| crystal | system | theory | remark | energy relative to the same capacitor with a polar film [meV per formula unit] |
|---|---|---|---|---|
| shorted capacitor of monoclinic (P21/c) HfO2 (001) between RuAl(110) electrodes | 8 cation planes thick, clamped to the polar phase's lattice, twofold axis a along the polar phase's long axis, CsCl-type RuAl strained to fit the film, abrupt single-domain model | spin-polarized r2SCAN+rVV10 on geometries relaxed without spin | not checked against measurements | -37 |